H-passivated Si(100)-2×1 (one H on every dimer atom) after an uptake of 5.1 HCl/nm², recoil ejection of SiH3 from the surface, recoil group: whole SiH$_3$, direction: outward normal, surface attachment: 1 Si-Si bond, depth of group's Si below highest atom: 2.39 Å, cell: 1.18 nm², temperature: 0 K
functional: r²SCAN molecular dynamics
remark: not checked against measurements
outward kinetic energy left to the SiH3 once it has escaped (estimated after a recoil of 4.047 eV): 0.17 eV
outward kinetic energy left to the SiH3 once it has escaped (estimated after a recoil of 4.27 eV): 0.36 eV